Task: estimate the r2SCAN result for Hf_Sc (site 1 of 3) in MgSc3Pt2 (#26) (1 in 12).
Answer: substitutional energy 0.4 eV

Task: estimate the PBEsol result for I_Se in B3 beryllium selenide (1 in 27) (remark: doubtful).
Answer: substitutional energy 2.6 eV

Q: What does PET-OMat-S (machine-learned potential) give for Pt_Ir (12-fold site) in Y2HfIr3 (#123) (1 in 27)?
A: The substitutional energy is -0.7 eV.

Task: estimate the r2SCAN+rVV10 result for C substituting for P (6-fold site) in TiCo6P4 (P-6m2) (1 in 12).
Answer: substitutional energy 2.6 eV

Task: estimate the r2SCAN+SOC result for Sn substituting for In (site 3 of 3) in La3In5 (Cmcm) (1 in 20) (remark: doubtful: it includes the strain energy of another functional's geometry).
Answer: substitutional energy -0.5 eV

Q: What does HSE06 give for In_Ga in Ga2Al2AsSb3 (#115) (1 in 8) (remark: doubtful: it includes the strain energy of another functional's geometry)?
A: The substitutional energy is 0.1 eV.

Q: What does PBEsol give for a vanadium-on-U substitution in Na4UO5 (#87) (1 in 4) (remark: doubtful)?
A: The substitutional energy is 5.6 eV.

Task: estimate the r2SCAN result for B_Al (site 1 of 5) in InGa2Al5As8 (#8) (1 in 10).
Answer: substitutional energy 2.4 eV